Calculated properties

Cd5MgS4TeSe (Pm) was studied in HSE06 (remark: doubtful: it includes the strain energy of another functional's geometry), where its formation energy referenced to the Pmm2 phases of Cd5MgS4Se2 and Cd5MgS4Te2 equals 0.723 meV per atom.